Computed values

formula  space group  case  theory  remark  result
MgSn₃N  No. 221  -  r2SCAN+SOC  -  density of states within about 0.2 eV of the Fermi level 0.829 states/eV per atom
Fe₅SbAs₃  No. 44  -  DFT (PBEsol)  -  density of states within about 0.2 eV of the Fermi level 0.828 states/eV per atom; spin polarisation near the Fermi level -24.83 %; largest spin moment on one atom 1.920 μB
beta-Cr2N  P-31m  -  DFT-LDA  -  density of states within about 0.2 eV of the Fermi level 1.035 states/eV per atom
cubic perovskite BaNbO₃  No. 221  -  vdW-DF-C09  -  density of states within about 0.2 eV of the Fermi level 0.243 states/eV per atom
SrRh₂SiGe  No. 107  -  DFT (r2SCAN)  -  density of states within about 0.2 eV of the Fermi level 0.280 states/eV per atom; energy relative to the Cm structure -2.95 meV/atom
ordered Sn₀.₄Si₀.₂Ge₀.₄  No. 8  -  mBEEF  -  density of states within about 0.2 eV of the Fermi level 0.019 states/eV per atom
MnAg₅  No. 65  -  DFT (r2SCAN)  -  density of states within about 0.2 eV of the Fermi level 0.322 states/eV per atom; spin polarisation near the Fermi level -17.56 %; shear modulus (Hill average) 32.94 GPa; Young's modulus (Hill average) 89.14 GPa; largest spin moment on one atom 4.466 μB; Poisson's ratio (Hill average) 0.353
PdCo₃  No. 187  -  DFT-LDA  -  density of states within about 0.2 eV of the Fermi level 1.008 states/eV per atom; mean Fermi velocity 2.999 10⁵ m/s; spin polarisation near the Fermi level -64.35 %; largest spin moment on one atom 1.720 μB
Ti₃MoAl₂  No. 123  under an applied pressure of 4 GPa  DFT (PBEsol)  -  density of states within about 0.2 eV of the Fermi level 0.645 states/eV per atom
InYSe2  C2/c  on the lattice of InBiSe2  DFT (r2SCAN)  -  density of states within about 0.2 eV of the Fermi level 0.224 states/eV per atom
YbMn2Pb2  I4/mmm  -  DFT (r2SCAN)  not the ground state; doubtful: it relaxed to a cell whose proportions differ from the given one's by over 8%; 4f moments left out  density of states within about 0.2 eV of the Fermi level 0.424 states/eV per atom; spin polarisation near the Fermi level -6.55 %; largest spin moment on one atom 4.114 μB
CrHfTaC₃  No. 44  -  mBEEF  -  density of states within about 0.2 eV of the Fermi level 0.226 states/eV per atom; spin polarisation near the Fermi level 34.52 %; largest spin moment on one atom 2.646 μB
V₃Hf₄Ga  No. 47  -  HISS  -  density of states within about 0.2 eV of the Fermi level 0.299 states/eV per atom; spin polarisation near the Fermi level -85.80 %; largest spin moment on one atom 2.529 μB
Ta₈Mo  No. 139  -  DFT (r2SCAN)  -  density of states within about 0.2 eV of the Fermi level 1.113 states/eV per atom; shear modulus (Hill average) 70.86 GPa; Young's modulus (Hill average) 191.0 GPa; elastic constant C11 304.3 GPa; elastic constant C12 161.2 GPa; elastic constant C13 158.7 GPa
W₂RuPt₂Si₄  No. 156  -  OFR2  -  density of states within about 0.2 eV of the Fermi level 0.406 states/eV per atom
WC-type MoC  -  uniaxial [11̄00] strain of +2%, laterally clamped  DFT-LDA  -  density of states within about 0.2 eV of the Fermi level 0.215 states/eV per atom; mean Fermi velocity 5.687 10⁵ m/s; energy relative to the unstrained cell 8.238 meV/atom; uniaxial stress, positive in tension 13.17 GPa